Computed values

r2SCAN+rVV10//rev-vdW-DF2 predicts that the dissociation of adsorbed Hf(NH) into adsorbed HfN and H on Hf/N-terminated HfN(100) (remark: this method puts whole depositions too far uphill; the program warned about an electronic state) has a reaction energy (each species adsorbed separately) of -0.17 eV. HSE06-D3(BJ)//r2SCAN+rVV10 gives the reaction O-H* + SiMe3(NMe2) → O-SiMe3* + HNMe2 (SiMe3(NMe2) = (dimethylamino)trimethylsilane) on ZnO(0001) (wurtzite, hydroxylated, bridging OH 5.6/nm²) (1.08 nm² supercell) (remark: not checked against measurements; the polar slab has an unscreened field) a reaction energy (from the separated reactants to the adsorbed products) of -1.63 eV, a reaction energy (from the separated reactants to the separated products) of -1.05 eV, a reaction energy (from the separated reactants to the separated products, with the surface annealed) of -1.12 eV and a desorption energy of the gaseous product of 0.58 eV. RPBE//r2SCAN+rVV10 predicts that the reaction O-Hf(C5H5)(NMe2)2* + H2O → O-Hf(C5H5)(NMe2)(OH)* + HNMe2 (co-reactant's ligand exchange; following O-H* + HfCp(NMe2)3 → O-Hf(C5H5)(NMe2)2* + HNMe2; the grafted Hf is bonded to one O of the surface) on a-Ta₂O₅ with 4.7 OH/nm² (1.27 nm² surface cell) (remark: not checked against measurements; one patch of a glass that a learned potential made; other bonds change too) has a reaction energy (from the separated reactants to the separated products) of 0.23 eV, a reaction energy (from the separated reactants to the adsorbed products, before desorption) of -0.02 eV and a desorption energy of the gaseous product of 0.26 eV. r2SCAN+rVV10//rev-vdW-DF2 predicts that the reaction Al(CH3CH(CH2)CH3)(CH3CH(CH3)O)* → Al(CH3CH(CH2)CH3)* + CH3CH(CH3)O* on Al-terminated Al3Ti(110) (remark: this method puts whole depositions too far uphill) has a reaction energy (each species adsorbed separately) of 0.39 eV. rev-vdW-DF2 gives the dissociation of adsorbed SiH₃I into adsorbed SiH₃ and adsorbed I on the Si-terminated (021) surface of C49-TiSi₂ (indexed with a < c < b) (remark: not checked against measurements) a reaction energy (each species adsorbed separately) of -1.60 eV. optB88-vdW//rev-vdW-DF2 gives the conversion of adsorbed CCHCHCHCC and adsorbed oxygen into adsorbed CCCHCHCC and adsorbed OH on Mo(321) (remark: not checked against measurements) a reaction energy (each species adsorbed separately) of 0.61 eV. rev-vdW-DF2 predicts that the reaction Cu(cyclo[CH2CH2CHCHCH2CHCHCH])(hfac)* → Cu(hfac)* + cyclo[CH2CH2CHCHCH2CHCHCH]* on Cu(111) (hfac: hexafluoroacetylacetonate) (remark: this method puts whole depositions too far uphill) has a reaction energy (each species adsorbed separately) of 0.10 eV. rev-vdW-DF2 gives the reaction COOH* → CO2* + H* on Ru(10-11) (remark: not checked against measurements) a reaction energy (each species adsorbed separately) of -0.32 eV. r2SCAN+rVV10//rev-vdW-DF2 gives cleavage of CH₃NH* into CH₃* and NH* on γ-TiAl(110) terminated by Al (remark: not checked against measurements; the slab's lower magnetic state isn't used) a reaction energy (each species adsorbed separately) of -0.45 eV. r2SCAN on r2SCAN+rVV10 geometries gives the reaction Si-H + H2O → Si-OH + H2 of one molecule with one Si-H bond in a-SiC:H with 42 at.% H (modeled as Si₄₀C₄₄H₆₀) (for a single 1.48 Å bond judged typical, the attacked silicon binding hydrogen at 1.48 Å and three carbon atoms at 1.85, 1.87 and 1.89 Å, the leaving hydrogen binding 1 Si) (remark: the same calculation in r2SCAN+rVV10 missed its lab check on reaction energies; the glass is a bond-switching model) a reaction energy (from the free gas and the empty glass, with the by-product removed to the gas, negative if favourable) of -0.79 eV. optB88-vdW//r2SCAN+rVV10 gives the reaction Ru(PhEt)(Et-chd) → Ru(PhEt)* + Et-chd (with further changes of bonds; Ru(PhEt)(Et-chd) = (1-ethyl-1,4-cyclohexadiene)(ethylbenzene)ruthenium) on a-SiO₂ (4.1 OH/nm²) (1.45 nm² supercell) (remark: not checked against measurements; one patch of a glass that a learned potential made; other bonds change too; the slab has a lower form) a reaction energy (from the separated reactants to the separated products) of 0.59 eV. optB88-vdW//rev-vdW-DF2 predicts that the surface reaction Nb(CH₃)₃Cl₂_ads + H_ads → Nb(CH₃)₃Cl_ads + HCl_ads on Si-terminated NbSi₂(101̄2) (remark: this method puts whole depositions too far uphill) has a reaction energy (each species adsorbed separately) of 1.16 eV.